| compound | case | method | remark | Fermi level above the amorphous InGa₃Zn₂O₈ VBM at which charge states +2 and +1 have equal formation energy [eV] |
|---|---|---|---|---|
| V_O near the a-HfO₂/a-InGa₃Zn₂O₈ interface | site in the amorphous InGa₃Zn₂O₈ film, 1.7 Å off interface 2, bonds to 2 gallium, 1 indium and 1 zinc | HISS | one site in one model; one charge is only metastable; the glass itself may hold the carrier; a nearby site is lower; a lower state of another sort isn't counted; not converged with the cell's size; a lower structure may be missing; the same calculation in HSE06 missed its lab check | 4.21 |